{"compound": "4H-silicon carbide", "space_group": "P6₃mc, no. 186", "system": "vacancy–hydrogen defect pair (v_Si–Hᵢ), at the h site of Si, total magnetic moment 1 μ_B for q = 0 and 2 μ_B for q = -1", "method": "HSE06 + one-dimensional multiphonon theory", "remark": "may be a broken-symmetry spin state; the spin is unsure; other routes probably dominate; such values missed their lab check badly, and real capture can be far faster", "direct multiphonon hole capture coefficient at 300 K for the defect in charge state -1 [cm³/s]": 3e-13, "activation energy of the hole capture cross section near 300 K for charge state -1 [eV]": 0.02}